Simulation summary

Formula; Symmetry; Case; Theory; Result
weberite-type Na2Te2O7; -; -; optB88-vdW; "calculated widest gap near the Fermi level 1.038 eV; calculated gap between filled and empty levels 1.038 eV"
NbMo5Ir2; P-4m2; Fe substituting for Mo (site 1 of 2), 1 in 20; r2SCAN+rVV10; "density of states within about 0.4 eV of the Fermi level 0.950 states/eV per atom; spin polarisation near the Fermi level -3.07 %; net spin moment of the cell 2.763 μB; largest spin moment on one atom 2.968 μB"
ScAlGe; Cmcm; -; PBEsol; volume 18 Å³ per atom
In2AlP3(010) surface; Cm, no. 8; d_slab = 18.3 Å; TASK; calculated band gap 2.0 eV
Pt2AuSn4; R-3m, no. 166; -; PBEsol; bulk modulus 109 GPa
CaNi4Ge6; I-42m, no. 121; -; MACE-MPA-0 (machine-learned potential); "elastic constant C44 45.47 GPa; Poisson's ratio (Hill average) 0.341; longitudinal speed of sound in a polycrystal 4.701 km/s; transverse speed of sound in a polycrystal 2.309 km/s; elastic Debye temperature 305.9 K"
La3AlO6; Cmc21, no. 36; -; RS-DDH; "calculated widest gap near the Fermi level 6.633 eV; calculated gap between filled and empty levels 6.633 eV"
Pt2Au3(10-11) surface; R-3m, no. 166; d_slab = 7.3 Å; r²SCAN; surface energy 1.4 J/m²
PuRh3(111) surface; Pm-3m, no. 221; d_slab = 6.8 Å; HSE06; work function 3.9 eV
MgAu2Ga(10-10) surface; P63/mmc, no. 194; d_slab = 11.4 Å; HSE06; density of states within about 0.2 eV of the Fermi level 0.303 states/eV per atom
TaNbMo6; P4/mmm, no. 123; Cr atom occupying a Nb lattice site (Cr_Nb), 1/4 substitution; PBEsol; substitution energy 0.7 eV
calcium nitride (Ca3N2); C2/m, no. 12; (100) surface, d_slab = 12.1 Å; HSE12s; electron affinity 1.8 eV